K3NaAg2As2 (Pm)
functional: r2SCAN+rVV10
nearest-neighbour Ag–As distance: 2.53 Å
nearest-neighbour Na–As distance: 3.13 Å
nearest-neighbour K–As distance: 3.26 Å
dNN(K–K): 3.33 Å
nearest-neighbour K–Na distance: 3.34 Å

C4H10O (P1, triclinic)
functional: r2SCAN+rVV10
average Bader charge of C: 0.14 e
average Bader charge of H: 0.07 e
average Bader charge of O: -1.20 e

RbAuPuS3 (Cmcm)
functional: r2SCAN+rVV10
splitting between the top valence band and the next same-spin band: 0.26 eV

ScZr2Ru4Ga (R-3m, rhombohedral)
functional: r2SCAN meta-GGA
nearest-neighbour Zr–Ru distance: 2.65 Å
nearest-neighbour Ru–Ga distance: 2.69 Å
nearest-neighbour Sc–Ru distance: 2.73 Å

Sr3Ir2Zn4 (C2/m, monoclinic)
functional: r2SCAN meta-GGA
elastic stiffness C46: -3.4 GPa

SnTaSe4 (C2/c, monoclinic)
functional: HSE06 hybrid DFT
theoretical band gap including spin-orbit coupling: 0.00 eV

Pd5Bi (Cmme, orthorhombic)
functional: r2SCAN meta-GGA
DOS at EF: 0.56 per eV per atom

C28H24N6NiO4S4 (P-1, triclinic)
functional: r2SCAN+rVV10
number of 2p electrons per carbon atom in filled states: 2.5
occupied C 2p band centre relative to the VBM: -6.33 eV
number of 2p electrons per oxygen atom in filled states: 4.8
occupied O 2p band centre relative to the VBM: -6.08 eV
number of 3p electrons per sulfur atom in filled states: 4.3
occupied S 3p band centre relative to the VBM: -3.63 eV